DFT results

Task: estimate the r2SCAN result for Ti3Mn2Rh (space group P4/mmm, tetragonal).
Answer: average interband ε₂ between 800 and 2500 nm 39

Q: What does r2SCAN give for Zr2BiS (space group R3m, rhombohedral)?
A: The average interband ε₂ between 800 and 2500 nm is 28.

Q: What does r2SCAN give for VWB2 (space group Pmc21, orthorhombic)?
A: The average interband ε₂ between 800 and 2500 nm is 39.

Task: estimate the r2SCAN result for Zr6CuP2 (space group P-62m).
Answer: average interband ε₂ between 800 and 2500 nm 30